Calculated properties

Formula, Space group, Theory, Remark, Hole effective mass mh* harmonically averaged over directions [m₀]
strontium magnesium hydride SrMg₂H₆, P3̄1m, optPBE-vdW, doubtful, 0.980